Computed values

Formula & Space group & Theory & Enthalpy of formation [eV/atom] \\
\hline
Zr$_3$Hf$_4$N$_7$ & R$\bar{3}$m, no. 166 & DFT (PBEsol) & -1.98 \\
Ni3CoAl6 & P3m1 & AM05 & -0.56 \\